Calculated properties

MACE-MPA-0 (machine-learned potential) run on Ba3La3As2PSe3 (Cm, monoclinic) finished: bulk modulus = 50 GPa
PET-MAD-S 1.6 (machine-learned potential) run on CaScTaIr2 (I-4m2, tetragonal) finished: bulk modulus = 117 GPa
SevenNet-l3i5 (machine-learned potential) run on Co2Cu3Al2 (R3m, rhombohedral) finished: bulk modulus = 171 GPa
GGA-PBEsol run on V3CrMoAl (I4/mmm) finished: bulk modulus = 197 GPa
r²SCAN run on NaLiAg4Cl6 (Cmmm, orthorhombic) finished: bulk modulus = 44 GPa
MACE-MPA-0 (machine-learned potential) run on TiCoGa2 (Cmcm) finished: bulk modulus = 139 GPa
GGA-PBEsol run on FeCo3Ga4 (P4/mmm) finished: bulk modulus = 201 GPa
SevenNet-0 (machine-learned potential) run on TaPt3Ni (C2/c) finished: bulk modulus = 220 GPa